{"formula": "clean (001)-oriented C54 TiSi₂ surface", "case": "surface Ti atom (bonded to 8 Si, and to O of the adsorbate; level with the adsorbate-free surface's top heavy atom; one of 2 alike) beside intact adsorbed acetylacetone (enol), surface concentration Γ = 0.64 nm⁻²", "xc": "r²SCAN+rVV10", "remark": "the thin slab distorts; the surface is metastable, as it has a lower form", "shortest bond length Ti-Si [Å]": 2.59, "longest bond length Ti-Si [Å]": 2.87, "bond length Ti-O (to the adsorbate) [Å]": 2.15}